DFT results

PBEsol on HSE06 geometries gives a defect pair of nitrogen substituting for oxygen and aluminum substituting for indium (N_O–Al_In) in bixbyite In₂O₃ (Ia3̄, no. 206) (charge 0, spin 1/2, on the In site with 6 O at a mean 2.18 Å, about C1 symmetry, nucleus: In with 5 O at 2.11 to 2.22 Å and 1 N at 2.47 Å, 2.47 Å from the atom with the most spin) a NQCC of ¹¹⁵In of -142 MHz and an atomic spin population (Voronoi partitioning) of 0.020 electrons.